DFT results

HfNbSe2Te2, ultrathin sheet; WC (remark: doubtful); vacuum work function 4.91 eV
niobium disulfide (NbS2), ultrathin sheet, -1.5% uniaxial strain in its plane, at right angles to a shortest lattice vector; PBEsol; vacuum work function 6.07 eV
ScGeInTe4, sheet; LDA (remark: doubtful); vacuum work function 5.33 eV
HfSeTe, ultrathin sheet; r2SCAN; vacuum work function 4.76 eV
WMo2ReS8, ultrathin sheet, -2.4% biaxial strain in its plane; PBE; vacuum work function 4.22 eV
PTeAsSe2, ultrathin sheet, +6% uniaxial strain in its plane, at right angles to a shortest lattice vector; PBE (remark: doubtful); vacuum work function 4.62 eV
TiZrPTe2, ultrathin sheet, +1.2% uniaxial strain in its plane, at right angles to a shortest lattice vector; rSCAN; vacuum work function 5.17 eV
TiSnSe4, ultrathin sheet, -0.75% biaxial strain in its plane; LDA; vacuum work function 5.71 eV
HfSnS2Se2, ultrathin sheet; vdW-DF-C09; vacuum work function 6.15 eV
MoSSe, ultrathin sheet; r2SCAN (remark: doubtful); vacuum work function 5.15 eV
MgSiTe3, ultrathin sheet; PBE (remark: doubtful); vacuum work function 5.46 eV
HfVTe4, ultrathin sheet; HSE06 (remark: doubtful: this k-mesh is coarse for a metal); vacuum work function 5.19 eV
WMoTe4, ultrathin sheet; PBEsol; vacuum work function 4.53 eV
NbMoSe4, ultrathin sheet, -1.6% biaxial strain in its plane; r2SCAN; vacuum work function 5.60 eV
NdLaTe6, sheet; HSE06 (remark: doubtful: this k-mesh is coarse for a metal); vacuum work function 4.76 eV
GeSSe, sheet; PBE+SOC (remark: doubtful); vacuum work function 5.79 eV